In-Ga-Zn oxide (amorphous, 2:3:1 metal atomic ratio), O atom (bonded to 1 In and 2 Ga; to 1 In and 3 Ga without the defect; 2.90 Å from the defect) at an O vacancy (charge +2; the missing O was bonded to 2 In and 1 Ga; nearest metals In at 2.1 Å, In at 2.4 Å, Ga at 2.8 Å, Ga at 3.1 Å and Zn at 3.3 Å)
functional: LAK on r²SCAN geometries
remark: such values missed their lab check; a learned potential made the glass; includes a lasting rearrangement of the glass
¹⁷O quadrupolar coupling constant C_Q: -3.32 MHz

In-Ga-Zn oxide (amorphous, 3:2:1 metal atomic ratio), O atom (bonded to 2 In and 1 Ga at 1.89 to 2.16 Å), quenched, defect-free, sample ID 8
functional: r²SCAN with semicore states
remark: such values missed their lab check; a learned potential made the glass
¹⁷O quadrupolar coupling constant C_Q: 3.82 MHz

In-Ga-Zn oxide (amorphous, 1:4:1 metal atomic ratio), O atom (bonded to 1 In and 2 Ga; 2.42 Å from the defect) at interstitial H (charge -1; as H on metal; nearest metals Ga at 1.7 Å, Ga at 1.8 Å, Ga at 2.7 Å, Ga at 2.9 Å and Zn at 3.2 Å)
functional: LAK on r²SCAN geometries
remark: such values missed their lab check; a learned potential made the glass; usually not the lowest form at this charge
¹⁷O quadrupolar coupling constant C_Q: 3.56 MHz

gallium zinc oxide (amorphous, 2 Ga per 1 Zn), O atom (bonded to 3 Ga and 1 Zn; to 2 Ga and 1 Zn without the defect; 3.48 Å from the defect) at an O vacancy holding one H (charge -1; as H on metal; the missing O was bonded to 3 Ga; nearest metals Ga at 1.7 Å, Ga at 1.8 Å, Ga at 2.2 Å, Zn at 2.9 Å and Ga at 3.1 Å)
functional: r2SCAN
remark: such values missed their lab check; a learned potential made the glass; metals trap two of the electrons
¹⁷O quadrupolar coupling constant C_Q: 2.82 MHz
η (EFG): 0.71